Crystal, Symmetry, Theory, Volume [Å³ per atom]
BaGeMoO₆, P312, DFT (PBE), 15.0
BeZnS2, P-6m2, DFT (PBEsol), 17.5